* hydroxylated m-ZrO2(-111) with 4.5 × 10¹⁴ bridging OH/cm², HfI4 adsorbed, 1.33 nm² periodic slab model: transition-state theory on rev-vdW-DF2//r2SCAN+rVV10 (remark: not checked against measurements; includes a rearrangement of the surface) Arrhenius E_des for intact molecular desorption at 250 °C 2.65 eV, log10 of the molecular desorption rate constant in s⁻¹ at 150 °C -13.8, log10 of the molecular desorption rate constant in s⁻¹ at 250 °C -7.7, log10 of the molecular desorption rate constant in s⁻¹ at 350 °C -3.6, log10 of the molecular desorption rate constant in s⁻¹ at 450 °C -0.7
* clean molybdenum (110) surface, reaction [C5H7O2]* + Ru(EtCp)2 → EtCp* + [C5H7O2]Ru(EtCp)* (Ru(EtCp)2 = bis(ethylcyclopentadienyl)ruthenium) at a full inhibitor layer of acetylacetone (enol) (bound by Hacac → C5H7O2* + ½ H2; 3.3 per nm²), less one molecule per cell,, 1.54 nm² surface unit cell, gas-phase pressure of 10 Pa: transition-state theory on optB88-vdW//r2SCAN+rVV10 (remark: not checked against measurements; from a constrained structure, not a true saddle; the reference layer relaxed to a lower form; with estimated vibrations) log10[k(250 °C)/s⁻¹] for the adsorbed precursor state reacting -33.2
* gaseous Ru(C2H4)(CO)4, name: tetracarbonyl(ethylene)ruthenium: ωB97M-V//ωB97X-D3(BJ) C(2p) character of the hole left by vertical ionisation 40 %, Ru(4d) character of the hole left by vertical ionisation 38 %, C(2s) character of the hole left by vertical ionisation 9 %, O(2p) character of the hole left by vertical ionisation 6 %, RMS radius of the vertically ionized orbital 1.8 Å
* gas-phase reaction La(vinyl)3 → LaH(vinyl)2 + C2H2: ωB97M-V//PBE0-D3(BJ) (remark: not checked against measurements) enthalpy of reaction at 298 K 191.9 kJ mol⁻¹, G(products) − G(reactants) at 298 K and 1 bar 155 kJ mol⁻¹, G(products) − G(reactants) at 500 K and 1 bar 128 kJ mol⁻¹, G(products) − G(reactants) at 700 K and 1 bar 99 kJ mol⁻¹
* reaction Rh(acac)(cod)(g) + 11 O2(g) → Rh(s) + 11 CO2(g) + 2 CO(g) + 19/2 H2(g), acac: acetylacetonate, cod: 1,5-cyclooctadiene: optB88-vdW//rev-vdW-DF2 (remark: this method missed its lab check, putting depositions too far uphill) electronic contribution to the reaction energy -39.95 eV, ΔG_rxn (200 °C, each gas at 1 bar) -47.95 eV, ΔG_rxn (300 °C, each gas at 1 bar) -49.27 eV, ΔG_rxn (400 °C, each gas at 1 bar) -50.62 eV
* Si on Ta's site in amorphous Ta2N, mean over sites: RPBE on r2SCAN geometries (remark: not checked against measurements; a learned potential made the glass; some hops don't start from their lowest state; only 2 sites gave a value; sites were chosen for an easy hop of the host's atom) binding energy of the solute–V_Ta pair at neighbouring sites (positive = bound) 0.25 eV, activation energy offset from tantalum self-diffusion by vacancy hopping (migration energy difference minus vacancy binding energy) -0.94 eV
* RuAl in Pm-3m, Cr on Ru's site at the antiphase boundary on (112), with a shift of 1/2[11-1], after sliding sideways from the ideal structure: PBEsol on r2SCAN geometries (remark: not checked against measurements; this method finds another magnetic state) segregation energy at the site closest to the fault plane (negative = bound) -0.807 eV
* Σ = 5 (310) symmetric tilt boundary about [001] in fcc copper decorated with substitutional selenium, 0.20 nm² of boundary per Se atom, tensile test along the boundary normal at T = 0 K, in-plane lattice constants held fixed, 40-site bicrystal, shortest in-plane dimension 3.6 Å, boundary separation 12 Å: r2SCAN (remark: not checked against measurements; usually a few % past an instability) theoretical tensile strength from the maximum of the normal stress–strain curve 11.4 GPa
* the gas-phase dissociative electron attachment e⁻ + AsO(OH)2 → AsO(OH)⁻ + OH: B2GP-PLYP-D3(BJ)//ωB97X-D3(BJ) (remark: not checked against measurements) thermochemical threshold E_th(0 K) 0.51 eV
* monoclinic GaInO4Zn in P2/m, V_Ga–H_i pair, Ga and Zn ordered in rows, charge -2, Cs symmetry, local vibrational mode: the 2nd highest of 3, a bend or wag of H across its bond to O: r2SCAN harmonic isotopic shift on replacing ¹⁶O with ¹⁸O at a site 0.98 Å from the defect's H -2.1 cm-1
* ionization equilibrium Ti(OH)4(H2O)2 ⇄ H⁺ + TiO(OH)3⁻ + 2 H2O in aqueous medium: PBE0-D3(BJ)/SMD//B3LYP-D4 with no outer waters and a literature proton hydration energy (remark: the same calculation in ωB97M-V/SMD missed its lab check; the method's mean absolute error on like measurements is 4.1 log units) −log K_a at 25 °C 3.0
* adsorbate-free Co(0001), surface Co atom (bonded to 9 Co, and to 2 C of the adsorbate; 0.1 Å above the adsorbate-free surface's top heavy atom; one of 2 alike) beside reacted MgCp2 (split into C5H5Mg (on Co) and C5H5 (on Co)), surface concentration Γ = 1.19 nm⁻²: r2SCAN ΔSCF on r2SCAN+rVV10 geometries (remark: its lab check passed, but had no case like this; other products may be lower; about the mean of a spin-split line) ΔE_B(Co 2p3/2) relative to the substrate line -0.13 eV, initial-state component of the Co 2p3/2 binding energy shift with respect to the substrate line -0.20 eV, final-state (screening) contribution to the Co 2p3/2 binding energy shift from the substrate line 0.07 eV
* 4H-CSi in P63mc, P_C–V_C pair, 4H polytype, charge +2, spin 1/2, on the quasi-cubic site of C and the quasi-cubic site of C, about C1 symmetry, nucleus: Si with 3 C at 1.84 to 1.88 Å, 3.23 Å from the atom with the most spin: HSE06 atomic spin population (Voronoi partitioning) 0.185 electrons, spin-up minus spin-down s occupation in the atom's PAW sphere 0.011 electrons, site-projected net spin of p character (PAW sphere) 0.059 electrons, d-orbital spin population in the atom's PAW sphere 0.005 electrons
* gaseous GaBr2, name: gallium dibromide: binary-encounter-Bethe (BEB) theory on Hartree-Fock orbitals with an ωB97M-V threshold (remark: not checked against measurements) Maxwell-averaged electron ionisation rate coefficient ⟨σv⟩ at T_e = 2 eV 3.7e-16 m³/s, Maxwell-averaged electron ionisation rate coefficient ⟨σv⟩ at T_e = 3 eV 3e-15 m³/s, Maxwell-averaged electron ionisation rate coefficient ⟨σv⟩ at T_e = 5 eV 1.8e-14 m³/s, Maxwell-averaged electron ionisation rate coefficient ⟨σv⟩ at T_e = 10 eV 8.7e-14 m³/s
* gaseous WO(OMe)2, name: dimethoxooxotungsten: ωB97X-D3(BJ) W Hirshfeld charge 0.52 e, Hirshfeld net atomic charge of the lone O substituent at the central W -0.35 e, net Hirshfeld charge per methoxo group -0.08 e
* 180° domain wall on the (31-40) plane in wurtzite AlP, IDB* domain wall, kink-to-kink distance 3½ cells, elementary step carried by the kinks already present: HSE06 on r2SCAN+rVV10 geometries (remark: not checked against measurements) domain-wall energy 224.8 mJ/m², domain-wall migration barrier per unit area 121.0 mJ/m²
* amorphous Ga-Zn oxide (Ga:Zn = 2:1), O atom (neighbours Ga at 1.84 Å (which has 4 O), Ga at 1.84 Å (3 O), Zn at 2.24 Å (6 O); 3.64 Å from the defect) at an O vacancy (charge +1; the missing O was bonded to 2 Ga and 1 Zn; nearest metals Zn at 1.9 Å, Ga at 2.1 Å, Ga at 2.3 Å, Ga at 3.5 Å and Zn at 3.8 Å): HSE06 on r2SCAN geometries (remark: not checked against measurements; a learned potential made the glass; this form is never the stable one in HSE06) Fermi contact coupling A_iso of ¹⁷O -26.5 MHz, ¹⁷O hyperfine coupling A_xx (smallest-magnitude principal value) -14.5 MHz, intermediate-magnitude principal component of the oxygen-17 hyperfine interaction -15.2 MHz, ¹⁷O hyperfine tensor eigenvalue of greatest magnitude -49.8 MHz
* isolated neutral Se–Rh diatomic system, head-on approach along the lowest potential curve found, at the stated c.m. energy: scalar-relativistic PBE0 (remark: not checked against measurements) closest-approach distance at 1 eV 1.737 Å, closest-approach distance at 3 eV 1.674 Å, closest-approach distance at 10 eV 1.536 Å, closest-approach distance at 30 eV 1.349 Å, closest-approach distance at 100 eV 1.110 Å, closest-approach distance at 300 eV 0.883 Å
* GaN, Sn_Ga–V_Ga pair, charge -1, spin 1/2, about C1 symmetry, nucleus: Sn with 4 N at 1.96 to 2.11 Å, part of the defect, 4.63 Å from the atom with the most spin: HSE06 atomic spin population (Voronoi partitioning) 0.000 electrons
* zero-bias MIM junction of FE Hf0.5Zr0.5O2(111) (Pca2_1) with Ru(0001) on both sides, 6 cation planes thick, ordered alloy, hcp Ru strained to fit the film, abrupt single-domain model, polarization counted from cubic fluorite, with 1/2 O added and 1/2 H added for each outermost cation at its top interface, polarized away from the top interface, planes counted from the interface that the polarization points away from: r2SCAN+rVV10 (remark: not checked against measurements) g(E_F) for cation layer 1 0.014 per eV per cation, g(E_F) for cation layer 2 0.00069 per eV per cation, g(E_F) for cation layer 3 5.9e-05 per eV per cation, g(E_F) for cation layer 4 0.00030 per eV per cation, g(E_F) for cation layer 5 0.0057 per eV per cation, g(E_F) for cation layer 6 0.12 per eV per cation
* Al-terminated (001) surface of θ-CuAl2 with one first-layer Al atom replaced by B, off-site relaxation of B: rev-vdW-DF2 (remark: this method missed its lab check on pure metals) B-on-Al defect formation energy E_f (chemical potentials: gas-phase BH3 − 3/2 H2 for B, elemental solid for Al) 0.25 eV
* clean germanium-terminated silicon (001) surface, 2×1, reaction As (second layer) + Ge (top layer) → As (top layer) + Ge (second layer) (direct exchange between the top two layers; the two bonded atoms swap places directly, with no adatom or vacancy to help), 2.36 nm² simulation cell: r2SCAN+rVV10 (remark: its electronic state is in doubt) zero-point energy difference between transition state and initial state -0.02 eV
* amorphous SiO2 with 4.1 OH per nm², reaction O-H* + Ru(EtCp)2 → O-Ru(EtCp)* + EtCpH (Ru(EtCp)2 = bis(ethylcyclopentadienyl)ruthenium) at a full inhibitor layer of methanesulfonic acid (bound by MeSO3H + OH* → CH3SO3* + H2O; 3.4 per nm²), less one molecule per cell,, 1.45 nm² cell, gas at 10 Pa: transition-state theory on ωB97M-V//r2SCAN+rVV10 (remark: not checked against measurements; from a constrained structure, not a true saddle; one patch of a glass that a learned potential made; the slab has a lower form; with estimated vibrations) log₁₀ of the net reaction rate per surface site (s⁻¹) at 150 °C, side reactions ignored -30.6, log₁₀ of the net reaction rate per surface site (s⁻¹) at 250 °C, side reactions ignored -25.4, log₁₀ of the net reaction rate per surface site (s⁻¹) at 350 °C, side reactions ignored -21.8
* corundum (Al2O3), Se_O, net spin 1 μB at charge +3 and 0 μB at charge +2, in a metastable form at charge +3 and +2: r2SCAN + one-dimensional multiphonon theory with HSE06 coupling (remark: one charge is never the lowest (negative U); one vibration describes it poorly; the repulsion is overstated; depends on where the coupling is taken; such values missed their lab check badly, and real capture can be far faster) direct NMP hole capture cross section, 300 K, charge state +2 3.3e-19 cm²